First-principles data

With HSE06 (relaxed in HSE06), we obtain for the F_O defect in a-In-Ga-Zn-O with a cation ratio of In:Ga:Zn = 1:1:4 (in place of an O atom that was bonded to two Zn (1.97, 1.97 Å) and two In (2.08, 2.48 Å)) (remark: a learned potential made the glass; not checked against measurements; one site in one model) a (1+/1−) defect level below the bottom of the conduction band of -0.87 eV. With ωB97M-V/SMD//B3LYP-D4, we obtain for Si-N bond scission by aqueous HF in Si(NH2)3-N(SiH3)2 (a model cluster for Si3N4) (3 additional explicit H₂O, etchant at 1 mol L⁻¹, associative reaction path) (remark: this method missed its lab check; in ωB97M-V/SMD it lies below a neighboring minimum, so is no barrier from that side) a Gibbs free energy of the fifth transition state (Si–N bond cleavage) relative to the separated reactants at 25 °C of 7.0 kJ mol⁻¹. Calculations on F atom loss from gaseous GaF2Br to form GaFBr with ωB97M-V//ωB97X-D3(BJ) (remark: not checked against measurements) yield a bond cleavage energy at 0 K of 5.08 eV. Calculations on an O atom (bonded to 1 In and 2 Ga at 1.85 to 2.22 Å) in a-In–Ga–Zn–O with cation ratio In:Ga:Zn = 1:3:2 (sample 7, generated by quenching, no defect introduced) with LAK on r2SCAN geometries (remark: such values missed their lab check; a learned potential made the glass) yield a ¹⁷O C_Q of 2.82 MHz. Calculations on an O atom (bonded to 2 In and 1 Ga at 1.84 to 2.20 Å) (the higher in coupling of 2 such) in amorphous indium-gallium oxide (1:1 In:Ga) (sample 2, generated by quenching, no defect introduced) with r2SCAN with semicore states (remark: such values missed their lab check; a learned potential made the glass) yield a ¹⁷O C_Q of 6.47 MHz. With HSE06, we obtain for an ordinary near-interfacial Si–Si bond in a SiO2-on-Si0.5Ge0.5(001) stack (Si0.5Ge0.5 strained to a∥ = a_Si) (1.6 Å into the Si0.5Ge0.5 from interface 1, total charge 0, reaction: Si-Si + H2 → Si-H + H-Si) (remark: one path at one site in one model; the reactants have a lower arrangement; not checked against measurements) a forward reaction barrier of 1.69 eV and a reaction energy of 0.04 eV. With rev-vdW-DF2, we obtain for an ordered monolayer of the sulfonic acid C6H6O3S (R-SO3H → RSO3* + H*, R = phenyl, H* on a surface anion) on bare monoclinic HfO2(-111) (4.58 molecules per nm², 2 per cell) (remark: this kind of calculation missed its lab check; such changes were mostly too negative) a work function shift ΔΦ on coating (vacuum-level step, excluding band bending) of -1.64 eV. Calculations on the conversion of adsorbed Al(CH3)3 and adsorbed TaI5 into adsorbed Al(CH3)3I and adsorbed TaI4 on Al-terminated Al3Ta(110) with r2SCAN+rVV10//rev-vdW-DF2 (remark: the same calculation in rev-vdW-DF2 missed its lab check; only an estimate, as no saddle converged; further bonds break past the saddle) yield an activation energy Ea (reference: reactants adsorbed separately) of 0.67 eV.